{"formula": "Au8Zn2Ga", "sg": "C2/m", "xc": "WC", "density of states within about 0.4 eV of the Fermi level [states/eV per atom]": 0.273}
{"formula": "Pd12AuGe3", "sg": "P4/mmm", "xc": "DFT (PBEsol)", "density of states within about 0.4 eV of the Fermi level [states/eV per atom]": 0.790}
{"formula": "monoclinic TiNbSe₄", "sg": "C2/m, No. 12", "xc": "LDA+U", "remark": "doubtful: the average over energy may be far from the value at the Fermi level itself, and can even change the other way", "density of states within about 0.4 eV of the Fermi level [states/eV per atom]": 0.467}
{"formula": "orthorhombic ordered Cd₀.₅Zn₀.₅O", "sg": "Pmmm, No. 47", "case": "pressurized to 8 GPa", "xc": "rVV10", "density of states within about 0.4 eV of the Fermi level [states/eV per atom]": 0.160}
{"formula": "LTO La₂CuO₄", "case": "under uniaxial strain of +3% in the [010] direction", "xc": "DFT (r2SCAN)", "density of states within about 0.4 eV of the Fermi level [states/eV per atom]": 0.131, "energy relative to the unstrained cell [meV/atom]": 6.856, "uniaxial stress, positive in tension [GPa]": 5.493}
{"formula": "orthorhombic Sr₂Bi₂S₇", "sg": "Imma, No. 74", "xc": "r2SCAN+rVV10", "density of states within about 0.4 eV of the Fermi level [states/eV per atom]": 0.258}
{"formula": "monoclinic Nb₂Ru₇Co₃", "sg": "Pm, No. 6", "xc": "DFT (PBEsol)", "density of states within about 0.4 eV of the Fermi level [states/eV per atom]": 0.988, "spin polarisation near the Fermi level [%]": -1.11, "largest spin moment on one atom [μB]": 0.743}
{"formula": "monoclinic Ba₃Cu₆SiGe₂", "sg": "C2/m, No. 12", "xc": "SOGGA11", "density of states within about 0.4 eV of the Fermi level [states/eV per atom]": 0.426}